Computed values

At the PET-MAD-S 1.6+D3(BJ) (machine-learned potential) level, monoclinic ordered Mg0.5Cd0.5S0.5Te0.25Se0.25 [#6] shows a shear modulus (Hill average) of 16.15 GPa, a Young's modulus (Hill average) of 43.77 GPa, a highest zone-centre vibration of the computed cell of 363.2 cm⁻¹, an energy of mixing from Cd4S2TeSe and Mg4S2TeSe in the Pm structure of -0.444 meV/atom, a Poisson's ratio (Hill average) of 0.355 and a longitudinal speed of sound in a polycrystal of 4.124 km/s.
At the DFT (PBE) level, Al2NP [P3m1] (remark: doubtful) shows a shear modulus (Hill average) of 57.57 GPa, a Young's modulus (Hill average) of 147.3 GPa, an elastic constant C11 of 180.3 GPa, an elastic constant C12 of 77.29 GPa, an elastic constant C13 of 59.98 GPa and an elastic constant C33 of 253.0 GPa.
According to GFN1-xTB (tight binding), triclinic AlAs3Ga3In2P3 [#1] has a shear modulus (Hill average) of 29.17 GPa, a Young's modulus (Hill average) of 76.26 GPa, a highest zone-centre vibration of the computed cell of 396.8 cm⁻¹, a Poisson's ratio (Hill average) of 0.307, a Vickers hardness (empirical estimate) of 4.405 GPa and a longitudinal speed of sound in a polycrystal of 4.763 km/s.
According to PET-OMat-S (machine-learned potential), WGeSi [Cmcm] has a shear modulus (Hill average) of 137.0 GPa, a Young's modulus (Hill average) of 330.8 GPa, a Poisson's ratio (Hill average) of 0.207, a longitudinal speed of sound in a polycrystal of 5.849 km/s, a transverse speed of sound in a polycrystal of 3.554 km/s and an elastic Debye temperature of 479.2 K.
According to PET-OMAD-S+D3(BJ) (machine-learned potential), tetragonal ordered CdSe0.8Te0.2 [#119] has a shear modulus (Hill average) of 12.68 GPa, a Young's modulus (Hill average) of 35.26 GPa, an elastic constant C11 of 76.26 GPa, an elastic constant C12 of 36.09 GPa, an elastic constant C13 of 48.56 GPa and an elastic constant C33 of 61.33 GPa.
At the PET-OMat-S+D3(BJ) (machine-learned potential) level, LaYV2O8 [I-4m2] shows a shear modulus (Hill average) of 39.91 GPa, a Young's modulus (Hill average) of 107.8 GPa, a highest zone-centre vibration of the computed cell of 876.5 cm⁻¹ and an energy of mixing from YVO4 and LaVO4 in the I41/amd structure of 15.26 meV/atom.
At the MACE-MPA-0 (machine-learned potential) level, orthorhombic BaO6Sc2Zr [#26] shows a shear modulus (Hill average) of 65.30 GPa, a Young's modulus (Hill average) of 170.9 GPa, a highest zone-centre vibration of the computed cell of 654.9 cm⁻¹, a Poisson's ratio (Hill average) of 0.309, a longitudinal speed of sound in a polycrystal of 6.713 km/s and a transverse speed of sound in a polycrystal of 3.531 km/s.
At the PET-MAD-S 1.6 (machine-learned potential) level, orthorhombic In3P2Sb [#20] shows a shear modulus (Hill average) of 26.91 GPa, a Young's modulus (Hill average) of 69.67 GPa and a highest zone-centre vibration of the computed cell of 312.1 cm⁻¹.